First-principles data

We ran r²SCAN+SOC on LaOH (Fddd) and found that its effective mass of electrons is 0.57 m_e. When Si2P2O (#36) (-2% (001) biaxial strain) is calculated with PBE, the effective mass of electrons is 0.44 m_e. When RuO4 (C2/c) (-1.6% uniaxial strain along [001]) is calculated with rev-vdW-DF2, the effective mass of electrons is 2.38 m_e. We ran LDA on W3MoO12 (P4) (remark: doubtful) and found that its effective mass of electrons is 0.23 m_e. We ran LDA on ordered Sc0.8In0.2N (#166) and found that its effective mass of electrons is 0.37 m_e. We ran PBEsol on α-quartz silicon(IV) oxide (biaxially strained by +1.5% in the (11-20) plane, cell otherwise fixed) and found that its effective mass of electrons is 0.51 m_e. Experimentally, SiO2 (amorphous) has an electron mass of 0.5 m_e (film, tunnelling effective mass, thermally grown thin oxide, Fowler-Nordheim tunnelling). We ran PBE on Li2TiWO6 (#146) (remark: doubtful) and found that its effective mass of electrons is 1.44 m_e. When ordered CdCl1.5Br0.5 (#156) is calculated with PBE+D4, the effective mass of electrons is 0.35 m_e. We ran r²SCAN+rVV10 on K5AgTe3 (#189) and found that its effective mass of electrons is 0.27 m_e. We ran LAK on ordered GaP0.8As0.2 (#119) (at the lattice parameters of In5P4As) (remark: doubtful: the gap is so narrow that the bands may be inverted) and found that its effective mass of electrons is 0.02 m_e. We ran PW91 on strontium aluminum niobate (Sr2AlNbO6) (#123) (-2% (100) biaxial strain) (remark: doubtful) and found that its effective mass of electrons is 0.41 m_e. When ordered Sr0.5Ca0.5HfO3 (#121) (-2.4% (001) biaxial strain) is calculated with LDA, the effective mass of electrons is 1.03 m_e. When Ca2CdSnCl8 (#99) is calculated with optB88-vdW, the effective mass of electrons is 0.46 m_e. When NaKGeF6 (F-43m) is calculated with PBEsol, the effective mass of electrons is 0.66 m_e. We ran LDA on ordered Mg0.6Cd0.4O (#71) (+2% (001) biaxial strain) and found that its effective mass of electrons is 0.24 m_e. We ran PBE on ordered In0.2Ga0.6Al0.2N (#8) (+3% strain along [100], no Poisson relaxation) and found that its effective mass of electrons is 0.13 m_e. When B2NP (#187) is calculated with rev-vdW-DF2, the effective mass of electrons is 0.12 m_e. When ordered Cd0.2Hg0.4Zn0.4S (#44) (+0.75% (010) biaxial strain) is calculated with PBE+D3(BJ), the effective mass of electrons is 0.08 m_e. We ran LDA on AgInCl4 (C2/m) and found that its effective mass of electrons is 0.42 m_e. When Sc3Al5N8 (Cm) is calculated with PBEsol (remark: doubtful), the effective mass of electrons is 0.37 m_e. We ran PBEsol on YAlN2 (#123) and found that its effective mass of electrons is 0.10 m_e. When Sr2CaMoO6 (#87) is calculated with r²SCAN+D3(BJ), the effective mass of electrons is 1.04 m_e. We ran r2SCAN on CsBiF4 (R-3m) (at 3 GPa) (remark: doubtful) and found that its effective mass of electrons is 1.26 m_e. We ran LDA on ordered PbS0.25Se0.25Te0.5 (#160) (+2% (0001) biaxial strain) (remark: doubtful: the gap is so narrow that the bands may be inverted) and found that its effective mass of electrons is 0.12 m_e. We ran SCAN on CrAl3O6 (R3) (remark: doubtful: the k-points may have missed a band edge, or a crossing of bands) and found that its effective mass of electrons is 2.89 m_e. When divanadium pentoxide (V2O5) (#59) (uniaxial [100] strain of +1%) is calculated with LDA, the effective mass of electrons is 2.02 m_e. We ran r2SCAN on a 2D slab of ordered W0.5Mo0.5O3 (+1% equibiaxial in-plane strain) and found that its effective mass of electrons is 0.62 m_e. We ran PBE on ordered Hf0.5Zr0.25Ti0.25O2 (#8) (uniaxial [001] strain of +1.5%) and found that its effective mass of electrons is 1.02 m_e. We ran PBE on TiGeO4 (#47) (+2% strain along [100], no Poisson relaxation) and found that its effective mass of electrons is 0.40 m_e. When SrMgO2 (P4/mmm) is calculated with r2SCAN, the effective mass of electrons is 0.30 m_e. We ran PBE on YGe2NbO8 (I-4) and found that its effective mass of electrons is 1.76 m_e. We ran GLLB-SC on a 2D slab of CaH4ZnO4 (+0.5% equibiaxial in-plane strain) and found that its effective mass of electrons is 0.59 m_e.